Calculated properties

Ga2Al2SbP3 [Pm] by SevenNet-0 (machine-learned potential) => longitudinal speed of sound in a polycrystal 5.443 km/s, transverse speed of sound in a polycrystal 2.797 km/s, elastic Debye temperature 330.1 K
GaIn3Rh4Zr4 [Imm2] by PBEsol => longitudinal speed of sound in a polycrystal 4.558 km/s, transverse speed of sound in a polycrystal 1.954 km/s, elastic Debye temperature 251.9 K
KCsSiH6 [F-43m] by PET-OMat-S (machine-learned potential) => longitudinal speed of sound in a polycrystal 3.230 km/s, transverse speed of sound in a polycrystal 1.779 km/s, elastic Debye temperature 234.6 K
ordered Cr3Sn0.75Si0.25 [Fm-3] by PBEsol => longitudinal speed of sound in a polycrystal 6.630 km/s, transverse speed of sound in a polycrystal 3.623 km/s, elastic Debye temperature 514.6 K
GaAl2In3Sb6 [P31m] by MACE-MPA-0 (machine-learned potential) => longitudinal speed of sound in a polycrystal 3.791 km/s, transverse speed of sound in a polycrystal 2.039 km/s, elastic Debye temperature 211.5 K
Ta2ZnN4 [Fd-3m] by MACE-MPA-0 (machine-learned potential) => longitudinal speed of sound in a polycrystal 5.698 km/s, transverse speed of sound in a polycrystal 3.141 km/s, elastic Debye temperature 455.0 K
TaAgPt3 [Cm] by PBEsol => longitudinal speed of sound in a polycrystal 4.457 km/s, transverse speed of sound in a polycrystal 2.241 km/s, elastic Debye temperature 299.6 K
ordered MgAs0.75P1.25 [P1] by PBEsol => longitudinal speed of sound in a polycrystal 5.345 km/s, transverse speed of sound in a polycrystal 2.668 km/s, elastic Debye temperature 307.4 K
Cr3Si-type PtV3 by MACE-MPA-0 (machine-learned potential) => longitudinal speed of sound in a polycrystal 5.485 km/s, transverse speed of sound in a polycrystal 2.879 km/s, elastic Debye temperature 398.9 K
NbIrPb [F-43m] by HISS => longitudinal speed of sound in a polycrystal 4.623 km/s, transverse speed of sound in a polycrystal 2.310 km/s, elastic Debye temperature 283.3 K
Sc4Sb2PS [Cmmm] by HSE06 => longitudinal speed of sound in a polycrystal 5.754 km/s, transverse speed of sound in a polycrystal 3.365 km/s, elastic Debye temperature 396.8 K
Cu4NiCo [Cm] by PBEsol => longitudinal speed of sound in a polycrystal 5.438 km/s, transverse speed of sound in a polycrystal 2.697 km/s, elastic Debye temperature 405.1 K
Ga2SeSTe [Cc] by SG4 => longitudinal speed of sound in a polycrystal 3.200 km/s, transverse speed of sound in a polycrystal 1.948 km/s, elastic Debye temperature 215.3 K
Y6Al2N [Fm-3m] by PET-MAD-S 1.6 (machine-learned potential) => longitudinal speed of sound in a polycrystal 5.149 km/s, transverse speed of sound in a polycrystal 2.971 km/s, elastic Debye temperature 337.3 K
BiCuCa [F-43m] by PET-MAD-S 1.6 (machine-learned potential) => longitudinal speed of sound in a polycrystal 3.546 km/s, transverse speed of sound in a polycrystal 2.052 km/s, elastic Debye temperature 233.3 K
Al4GaInP2Sb4 [Cm] by PET-OMat-S+D3(BJ) (machine-learned potential) => longitudinal speed of sound in a polycrystal 4.793 km/s, transverse speed of sound in a polycrystal 2.663 km/s, elastic Debye temperature 295.5 K